Simulation summary

formula; symmetry; system; functional; remark; result
amorphous SiO2 with 4.1 OH per 100 Å² of surface; -; reaction acetone → C3H6O* (in which the surface's O-Si bond parts), in-plane cell area 1.45 nm²; r2SCAN+rVV10; "this method missed its lab check on barriers; one patch of a glass that a learned potential made; the slab has a lower form"; "activation barrier from the adsorbed state 1.97 eV; transition-state energy referenced to the reactants at infinite separation 0.81 eV"
β-Ga2O3; C2/m, monoclinic; vacancy on the gallium sublattice, charge 0, spin 1/2, on the Ga site with 4 O at a mean 1.84 Å, about C1 symmetry, nucleus: Ga with 4 O at 1.83 to 1.85 Å, 3.98 Å from the atom with the most spin; HSE06; "this charge is never the stable one; the isotropic part lacks core polarization"; "gallium-69 contact hyperfine constant 3.41 MHz; b(⁶⁹Ga) (axial hf term, A∥ = a + 2b) 0.94 MHz"
near-interface hydrogen interstitial in HfO2/SiO2/strained Si0.75Ge0.25(001) (lattice-matched in plane to Si); -; 1.6 Å into the amorphous SiO2 from interface 1, the upper (001) face of Si0.75Ge0.25 against SiO2, bonded to 1 O at charge +1, bonded to 1 Si at charge -1; HSE06; "one site in one model; one charge is only metastable; a lower state of another sort isn't counted; this method missed its lab check; includes rebonding"; ΔQ between the relaxed geometries of charge states 0 and -1 17.8 amu^½ Å
antiferrodistortive SrTiO3; -; aluminum at the titanium position, charge 0, spin 1/2, about C1 symmetry, nucleus: O with 1 Al at 1.91 Å, 1 Ti at 1.91 Å and 3 Sr at 2.74 to 2.78 Å, 2.62 Å from the atom with the most spin; HSE06; "this charge is never the stable one; some of the distortion may be the host's own; the sign means little, as η is near 1"; "¹⁷O NQCC 1.62 MHz; asymmetry parameter η 0.96"
Si dangling bond back-bonded to two Si and one O near the SiO2/Si(001) interface; -; 1.2 Å into the Si from interface 1, total charge -1, reaction: Si-H → H in one of that atom's back bonds; r²SCAN; "one path at one site in one model; a carrier stays in the bands, so the reacting atoms have another charge; the same calculation in HSE06 missed its lab check"; "ΔE‡ (forward) 1.99 eV; reverse barrier 0.09 eV; energy of the final state relative to the initial state 1.90 eV"
one titanium atom incorporated on the scandium sublattice of Al3Sc at 0.2 Å below the Al/Sc-terminated (111) face; -; -; rev-vdW-DF2; this method missed its lab check on pure metals; "Ti-for-Sc substitution energy vs. solid titanium and scandium 0.17 eV; energy change on moving the impurity to this site from an equivalent site 4.9 Å below the surface -0.16 eV"
Ti(CH3)Br3 adsorbed on Al-terminated γ-TiAl(110); -; -; r2SCAN+rVV10//rev-vdW-DF2; "the same calculation in rev-vdW-DF2 missed its lab check; the slab's lower magnetic state isn't used"; formation energy ΔE_f with respect to solid titanium and gaseous HBr, CH4 and H2 -5.71 eV
one Sn adatom on freestanding monolayer h-BN with a ring vacancy of six atoms; -; -; HSE06+rVV10 on r2SCAN+rVV10 geometries; "not checked against measurements; leaving the opening costs more; this method shows no barrier at that structure"; energy barrier for passing through the monolayer from the landing site -0.02 eV
tetragonal (P42/nmc) ZrO2 with N on 1.56% of the anion sites and F on 1.56% of the anion sites; -; relaxed lattice, Zr32O62NF simulation cell; r²SCAN; not checked against measurements; tr(ε_∞)/3 5.09
HN(CH3)2 on the Si/Ti-terminated C54 TiSi2(131) surface (a < b < c setting); -; -; detailed balance with unit sticking on RPBE//rev-vdW-DF2; the same calculation in rev-vdW-DF2 missed its lab check on binding energies; "desorption rate constant at 200 °C, log10(k/s⁻¹) 7.6; desorption rate constant at 300 °C, log10(k/s⁻¹) 9.1; desorption rate constant at 400 °C, log10(k/s⁻¹) 10.2"
gas-phase dissociative ionization e⁻ + HfF4(thf) → HfF4⁺ + THF + 2 e⁻; -; thf: tetrahydrofuran; r2SCAN-D4//ωB97X-D3(BJ); not checked against measurements; minimum energy thermochemically required for the reaction at 0 K 14.75 eV
the (111) surface of non-polar orthorhombic (Pbcn) Hf0.5Zr0.5O2; -; bare, lowest termination found; r2SCAN+rVV10; not checked against measurements; surface energy 1.61 J/m²
O-site F in amorphous Ga-Zn mixed oxide ([Ga]:[Zn] = 2:1); -; in place of an O atom that had two Ga neighbors at 1.82 and 1.84 Å and one Zn neighbor at 1.95 Å; HISS; "a learned potential made the glass; not checked against measurements; one site in one model; includes a lasting rearrangement of the glass"; (+/−) thermodynamic transition level below the conduction band edge -0.16 eV
Cu impurity at the fcc Rh Σ9 (221)[1-10] symmetric tilt GB; -; dopant on Rh site, 2.31 dopant atoms/nm²; LAK + Landauer transport; "the same calculation in r2SCAN missed its lab check on pure metals' clean boundaries; may not be converged"; "segregation-induced change in GB specific resistance 0.088 fΩ m²; AR 0.485 fΩ m²; average probability of electron reflection 52.5 %; Landauer conductance per unit area 1.082 ×10¹⁵ S/m²"
CaMgPb; Pnma, orthorhombic; at the r2SCAN equilibrium geometry, lattice constants ordered b < a < c; HSE06 + Boltzmann transport with a constant relaxation time; "the same calculation in r2SCAN missed its lab check on Hall coefficients for a constant mean free path; its Fermi surface is small, so slight doping could change this greatly"; "initial slope dρ_H/dB of the ordinary Hall resistivity for B ∥ a at 295 K (negative if electron-like) -365 ×10⁻¹⁰ m³/C; ordinary low-field Hall coefficient R_H for B ∥ b at 295 K (negative for electrons) 1000 ×10⁻¹⁰ m³/C; low-field ordinary Hall coeff. (295 K, B ∥ c, n-type negative) 726 ×10⁻¹⁰ m³/C; ordinary R_H at 295 K (low-field limit, directional average, negative if electron-like) 455 ×10⁻¹⁰ m³/C"
amorphous In-Ga-Zn oxide (In:Ga:Zn = 4:1:1); -; O atom (bonded to 3 In and 1 Ga at 1.96 to 2.27 Å), defect-free, quenched sample 3; r2SCAN with semicore states; "such values missed their lab check; a learned potential made the glass"; ¹⁷O QCC (C_Q) 2.10 MHz
NiAl; Pm-3m, cubic; [011]-oriented step edge on the aluminum-terminated (100) face, unreconstructed, one layer high, from the vicinal (5 -1 1) surface with terraces 10.1 Å wide, second lowest-energy edge termination in PBEsol at midway chemical potentials, whose least coordinated atom is Al with 6 neighbours, stoichiometric; GGA-PBEsol; -; "reduction in step energy per period due to relaxation 159 meV; number of extra broken bonds per step period relative to the terraces (2.98 Å cutoff) 6; period along the step edge 4.05 Å; ledge height 2.86 Å"
gaseous GeHI3⁺; -; doublet, rearranged, cation of: triiodogermane; ωB97X-D3(BJ); -; "Hirshfeld charge q(Ge) 0.32 e; Hirshfeld charge q(H) 0.02 e; least positive Hirshfeld partial charge among the iodine atoms 0.13 e; maximum Hirshfeld partial charge among the I atoms 0.26 e; Ge Hirshfeld spin population 0.01; H Hirshfeld spin population 0.00"
clean NiSi(010) (Pnma setting, b the shortest axis); -; "surface Si atom (bonded to 4 Ni, and to N of the adsorbate; 0.1 Å above the adsorbate-free surface's top heavy atom) beside adsorbed atomic N, coverage 0.89 × 10¹⁴ cm⁻²"; r2SCAN on r2SCAN+rVV10 geometries; "the thin slab distorts; the surface is metastable, as it has a lower form"; "initial-state Bader charge of Si (no core hole) 1.16 e; atoms-in-molecules (AIM) charge on Si with the core vacancy present and its charge counted 0.53 e"
water attack in the aqueous phase that breaks the Si–Si bond of Si(OH)F-Si on a (100)-type edge of a ten-atom silicon cage passivated with hydrogen; -; direct reaction in pure water with 3 more waters included explicitly, no intermediate adduct; ωB97M-V/SMD//B3LYP-D4; this method missed its lab check; "E_elec(RC) rel. to isolated reactants -39.5 kJ mol⁻¹; electronic energy of the first transition state relative to the separated reactants (Si-O forms, Si-Si breaks and 2 H transfers) 26.1 kJ/mol; electronic energy change from the separated reactants to the intermediate in which the bond is broken and the central atom bears a new group 3.8 kJ mol⁻¹; E_el(TS2, 2 H transfers) − E_el(separated reactants) 19.3 kJ mol⁻¹; electronic energy of the product complex relative to the isolated reactants -126.1 kJ mol⁻¹"
substitutional nitrogen impurity (N_O) in amorphous In-Ga-Zn-O of composition In:Ga:Zn = 3:1:1; -; fourfold oxygen site, In–O bonds of 2.12, 2.24, 2.34 and 2.37 Å before substitution, ε_F at the CBM, ½N2 and ½O2 as references; HSE06; "a learned potential made the glass; not checked against measurements, and a related check on crystals missed; a single hole may be bound too weakly; one site in one model"; charged-state formation energy (q = 0) 4.84 eV
HCl adsorbed on Ir(111) with an Cl precoverage of 7.8 nm⁻²; -; slab cell with a surface area of 1.03 nm²; RPBE//rev-vdW-DF2; "the same calculation in rev-vdW-DF2 missed its lab check on clean surfaces; the search may have missed a lower arrangement of the layer; it binds differently on the clean surface"; coverage-induced change in adsorption energy from the clean surface (positive if weaker) -0.15 eV
InGaZnO4 (amorphous); -; "O atom (bonded to 3 In and 1 Zn; 2.73 Å from the defect) at interstitial H (charge +1; as a hydroxyl; nearest metals Ga at 2.4 Å, Ga at 2.5 Å, In at 2.5 Å, In at 2.6 Å and Zn at 3.3 Å)"; r²SCAN; "not checked against measurements; a learned potential made the glass; without the cell's charged background, about 0.2 eV higher per unit of positive charge; with the core hole its sign may differ"; "O 1s binding energy shift in the initial-state approximation, relative to the O mean in the pristine film 0.33 eV; change in the atom's initial-state O 1s binding energy on introducing the defect 0.24 eV"
hydroxylated α-Al2O3(0001) surface with 15.3 bridging OH groups per nm²; -; "band of the symmetric Mo-F stretch of F bonded to Mo (mixed with the Al-O stretch of OH bonded to two Al; bend of OH bonded to two Al; one mode per cell) at the reacting site after the step O-H* + MoF6 → O-MoF5* + HF, 1.4 nm² per periodic cell"; rev-vdW-DF2; "not checked against measurements; the product may have lower forms"; out-of-plane IR intensity per cell 2.0 km/mol